## SrLi2SiO4 (No. 121), neutral Li vacancy defect (VLi), relative to the pure elements, supercell of 32 atoms
r2SCAN-L results
remark: doubtful: it includes the strain energy of another functional's geometry
defect formation energy: 4.41 eV

## SnAlAgSe4 (No. 74), Sb on the Se site (SbSe) (next to 1 Ag, 2 Al and 1 Sn), on 1 of 16 sublattice sites
WC results
remark: doubtful: it includes the strain energy of another functional's geometry
substitutional energy: 1.77 eV

## NbK2RbO4(100) surface (No. 121), 14.8 Å thick film
SevenNet-l3i5 (machine-learned potential) results
specific surface energy: 0.39 J m⁻²

## BaGdO3 (R-3c), (10-10) surface, 5.3 Å film
DFT-HSE06 results
net magnetization: 1.20 μB per atom

## InMnAgTe3 (No. 1), Se on the Te site (SeTe) (next to 1 Ag, 1 In and 2 Mn), on 1 of 18 sublattice sites
M06-SX results
calculated largest eigenvalue gap in the neighborhood of the Fermi level: 1.385 eV
calculated ε(lowest unoccupied) − ε(highest occupied): 1.385 eV
total spin magnetic moment of the cell: 0.000 μ_B
largest local spin magnetic moment μ_spin: 4.526 μ_B

## HgCd4Se5(11-20) surface (No. 160), 6.5 Å thick film
DFT-HSE06 results
calculated band gap Eg: 2.10 eV

## MgZnS2 (Pnma), (001) surface, 13.7 Å film
HISS results
EA: 2.91 eV

## Co2Mo(001) surface (No. 63), 10.2 Å thick film
DFT-PBEsol results
work function: 4.91 eV

## V2CaO5 (No. 11), Pb on the vanadium site (Pb_{V}), on 1 of 8 sublattice sites
DFT-PBEsol results
remark: doubtful: the cell isn't fully relaxed
substitutional energy: 3.70 eV

## Cu2La2O5(010) surface (No. 55), 20.8 Å thick film
DFT-PBEsol results
specific surface energy: 0.65 J m⁻²

## Al2Y4O(100) surface (No. 139), 9.1 Å thick film
DFT-r2SCAN results
work function: 2.95 eV

## NbAu4 (I4/mmm), (101) surface, 5.7 Å film
SOGGA results
work function: 4.75 eV

## Mg3BN3 (P4/mmm), Hg substituting for B, 1 in 8
HISS results
calculated ε(lowest unoccupied) − ε(highest occupied): 0.000 eV

## WRuO5 (No. 51), neutral O vacancy defect (VO) (next to 2 O, 1 Ru and 2 W), relative to the pure elements, supercell of 28 atoms
r2SCAN+rVV10 results
defect formation energy: 3.98 eV

## KLi2F3 (I4/mmm), (100) surface, 3.8 Å film
DFT-PBEsol results
EA: 1.14 eV

## Cu2ScSi2 (No. 129)
DFT-r2SCAN results
DOS within ~0.4 eV of EF: 0.276 states/eV per atom

## Zn4Mg2S3Se3 (No. 6)
DFT-HSE06 results
calculated largest eigenvalue gap in the neighborhood of the Fermi level: 2.934 eV
calculated ε(lowest unoccupied) − ε(highest occupied): 2.934 eV

## TiWC2 (No. 25)
HSEsol results
DOS within ~0.4 eV of EF: 0.522 states/eV per atom

## TiZnBi (I4/mmm)
DFT-PBEsol results
c33: 130.3 GPa
c44: 43.26 GPa
Poisson's ratio νH in the Hill approximation: 0.258
longitudinal sound velocity vl (polycrystalline): 3.843 km s⁻¹
polycrystalline transverse sound velocity: 2.193 km s⁻¹
Debye temperature (elastic): 268.2 K

## rocksalt SrPo
DFT-PBEsol results
VRH shear modulus G: 19.01 GPa
modulus of elasticity (Hill average): 47.58 GPa
c11: 77.29 GPa
c12: 9.23 GPa
c44: 12.60 GPa
Poisson's ratio νH in the Hill approximation: 0.252

## RuTi2 (No. 139), Ta on the Ti site (TaTi), on 1 of 18 sublattice sites
DFT (LDA) results
DOS within ~0.4 eV of EF: 0.949 states/eV per atom

## Ga3AlHg2Se4 (No. 8)
DFT-r2SCAN results
remark: doubtful
electron band mass: 0.19 m0

## Bi2Te3 (R3m), sheet, 2 layers
HISS results
electron band mass: 0.10 m0

## SnAuCu(110) surface (No. 216), 10.7 Å thick film
TM results
remark: doubtful: it includes the strain energy of another functional's geometry
specific surface energy: 1.08 J m⁻²

## SnAg2BeTe4 (No. 121), Hg on the Ag site (HgAg), on 1 of 8 sublattice sites
r2SCAN+SOC results
remark: doubtful: it includes the strain energy of another functional's geometry
substitutional energy: 0.08 eV

## Al4Ru5Ti(110) surface (No. 123), 8.5 Å thick film
DFT-HSE06 results
calculated band gap Eg: 0.00 eV

## Nb2ZrMgO8 (No. 5), neutral antisite Mg on the Nb sublattice (MgNb) (site 1 of 2), 24 atoms per supercell
DFT-r2SCAN results
average outward displacement of the defect's nearest neighbors: 0.053 Å
maximum change in position of a host atom: 0.318 Å

## ZrTeSe4 (No. 10)
DFT-r2SCAN results
remark: doubtful
directionally averaged hole effective mass (harmonic mean): 0.166 m0

## CsBrF6 (R-3m), (11-20) surface, 11.5 Å film
PBEsol+D3 results
remark: doubtful: it includes the strain energy of another functional's geometry
specific surface energy: 0.24 J m⁻²

## Nb2La2O5S2 (No. 139), neutral B interstitial defect (B_{i}), 33 atoms per supercell
DFT-HSE06 results
DOS within ~0.4 eV of EF: 0.058 states/eV per atom

## MnKO4(001) surface (No. 62), 3.7 Å thick film
DFT-r2SCAN results
IP: 7.80 eV

## Ag3Pt(311) surface (No. 221), 6.0 Å thick film
DFT-PBEsol results
work function: 4.64 eV